S-doped InAs (F-43m, 5.6×10²⁰ cm⁻³, 3.12% of As sites substituted), periodic impurity array (q = 0), undoped r2SCAN+rVV10 latt. params., w/o SOC; LAK on r2SCAN geometries (remark: not checked against measurements); free-electron count per dopant 1
Si3Ge (P-4m2) with Sb on 2.08% of the Ge sites (2.5×10²⁰ cm⁻³), ordered alloy, periodic array of neutral dopants, at the undoped r2SCAN lattice, no spin-orbit coupling; r2SCAN (remark: not checked against measurements); free-electron count per dopant 1
Nb-substituted InGaZnO4 (R3m, 25% of the In sublattice, 3.1×10²¹ cm⁻³), crystal with Ga and Zn in separate layers, periodic array of neutral dopants, at the undoped r2SCAN lattice, site symmetry 3m, no spin-orbit coupling; TASK on r2SCAN geometries (remark: not checked against measurements; another form is close in energy, and other methods may prefer it; one dopant per cell can't show mixed charge states; dopant states pin the Fermi level, so the carrier count is an estimate); free-electron count per dopant 0.25
Te-doped InP (F-43m, 7.3×10²⁰ cm⁻³, 3.7% of P sites substituted), periodic impurity array (q = 0), undoped r2SCAN+rVV10 latt. params., w/o SOC; r2SCAN (remark: not checked against measurements); free-electron count per dopant 1
In2O3 (Ia-3) with F on 2.08% of the O sites (9.5×10²⁰ cm⁻³), periodic array of neutral dopants, at the undoped r2SCAN lattice, no spin-orbit coupling; LAK on r2SCAN geometries (remark: not checked against measurements); free-electron count per dopant 1
Ti-substituted ZnO (P63mc, Zn-site dopant fraction 6.25%, dopant concentration 2.6×10²¹ cm⁻³), regularly spaced neutral dopants, constrained to the pristine r2SCAN cell, no SO coupling; HSE06 on r2SCAN geometries (remark: not checked against measurements; one dopant per cell can't show mixed charge states); free-electron count per dopant 1
SnO2 (P42/mnm) with Cl on 1.56% of the O sites (8.6×10²⁰ cm⁻³), periodic array of neutral dopants, at the undoped r2SCAN lattice, site symmetry mm2, no spin-orbit coupling; r2SCAN (remark: not checked against measurements; another form is close in energy, and other methods may prefer it); free-electron count per dopant 1
ZnO:Zr (P6_3mc, N_Zr = 8.8×10²⁰ cm⁻³, substitutional on 2.08% of the Zn sublattice), regularly spaced neutral dopants, constrained to the pristine r2SCAN cell, no SO coupling; HSE06 on r2SCAN geometries (remark: not checked against measurements); free-electron count per dopant 2; calculated undoped host band gap 2.513 eV
GaAs (F-43m) with Ge on 6.25% of the Ga sites (1.4×10²¹ cm⁻³), periodic array of neutral dopants, at the undoped r2SCAN lattice, no spin-orbit coupling; r2SCAN (remark: not checked against measurements); free-electron count per dopant 1
Sn-substituted InGaZnO4 (R3m, 25% of the In sublattice, 3.1×10²¹ cm⁻³), crystal with separate Ga and Zn layers, neutral dopants in a periodic supercell, undoped r2SCAN lattice parameters, without SOC; HSE06 on r2SCAN geometries (remark: not checked against measurements); free-electron count per dopant 1; calculated undoped host band gap 2.996 eV
germanium-doped β-Ga2O3 (C2/m) at a doping level of 9.5×10²⁰ cm⁻³ (2.5% of the gallium sites), dopants: neutral and periodic, site neighbors: 4 O, lattice: undoped r2SCAN, site symmetry: m, SOC: off; TASK on r2SCAN geometries (remark: not checked against measurements; another form is close in energy, and other methods may prefer it); free-electron count per dopant 1
zinc-blende SiC (3C, F-43m) with 3.7% Bi substitution on the Si sublattice (1.8×10²¹ dopants/cm³), regularly spaced neutral dopants, constrained to the pristine r2SCAN cell, no SO coupling; TASK on r2SCAN geometries (remark: not checked against measurements); free-electron count per dopant 1